Simulation summary

Compound, Space group, Case, Method, Remark, Result, lab value
CuInS2, Pnma, "(100) surface, 12.8 Å film", HSE, -, ionization potential 6.46 eV, CuInS2 (I-42d): ionisation energy = 5.05 eV
MgZn3O4, I4/mmm, "neutral Mg vacancy, 40-atom cell", TM, doubtful, total magnetization of the cell 0.257 μ_B; maximum local spin moment 0.024 μ_B, -